First-principles data

[r2SCAN+rVV10] yttrium trinitrate (Y(NO₃)₃) (P2₁/c): C44 = 8.3 GPa, C55 = 11.1 GPa, C66 = 16.1 GPa, C15 = -4.6 GPa, C25 = -3.5 GPa, C35 = -5.7 GPa
[r2SCAN+U shifted to the HSE06 gap] monoclinic iron(III) arsenate: n(0) = 1.90, ε_inf = 3.60, refractive index at a wavelength of 589 nm = 1.95, long-wavelength Δn = 0.025, birefringence value (Δn) at λ = 589 nm = 0.030, V_d = 22
[r²SCAN] In₂WO₆ (P2₁2₁2₁): C11 = 208 GPa, C12 = 127 GPa, C13 = 129 GPa, C22 = 266 GPa, C23 = 123 GPa, C33 = 270 GPa
[r2SCAN+rVV10 shifted to the HSE06 gap] ordered Hf₀.₅Zr₀.₅Se₂ (C2/m): calculated offset of the absorption onset above the band gap = 0.94 eV, photon energy hν at the 10 per micron onset of direct absorption = 2.06 eV, coefficient of direct absorption for 589 nm light = 12 per μm, theoretical maximum power conversion efficiency of a 0.5 μm thick solar cell from direct absorption = 14.5 %